DFT results

compound	symmetry	case	functional	result
Zr2Ag3	P4/nmm	(100) surface, 3.5 Å film	HSE06	density of states within about 0.2 eV of the Fermi level 0.531 states/eV per atom
intermetallic Y<sub>2</sub>Pt<sub>2</sub>In<sub>3</sub>	C2/m	neutral vacancy on the Y sublattice (VY), calculated in a cell of 28 atoms	r2SCAN	density of states within about 0.4 eV of the Fermi level 0.546 states/eV per atom
Zr<sub>5</sub>Ge<sub>3</sub>O	P-31m	Pb incorporated on the Zr sublattice (PbZr) (8-fold site), 1 of 30 replaced	LDA	density of states within about 0.4 eV of the Fermi level 0.493 states/eV per atom
Zn2AlTe4	P-42m	Sn substituting for Al, 1 in 4	SCAN+rVV10	density of states within about 0.4 eV of the Fermi level 0.516 states/eV per atom